an S vacancy with added O near the interface of amorphous Al2O3 on monolayer MoS2, 1.5 Å into the monolayer MoS2 from interface 1 by HISS (remark: one site in one model; not checked against measurements) → passivation reaction energy (negative if exothermic) exchanging atoms with O2 molecules (Fermi level at mid-gap of monolayer MoS2) -4.14 eV, passivation reaction energy (negative if exothermic) from H2O, releasing H2 (Fermi level at mid-gap of monolayer MoS2) -1.38 eV
normal As–As bond plus one extra O atom near the interface of Al₂O₃ with As-terminated In₀.₅Ga₀.₅As(001), 1.2 Å deep in In₀.₅Ga₀.₅As, interface 1, top As-terminated In₀.₅Ga₀.₅As(001)/Al₂O₃ interface by HSE (remark: one site in one model; the passivant doesn't stay bonded at the defect; the defect moves or rebonds away from this site; not checked against measurements) → passivation reaction energy (negative if exothermic) exchanging atoms with O2 molecules (Fermi level at mid-gap of In0.5Ga0.5As) -2.40 eV, passivation reaction energy (negative if exothermic) from H2O, releasing H2 (Fermi level at mid-gap of In0.5Ga0.5As) 0.22 eV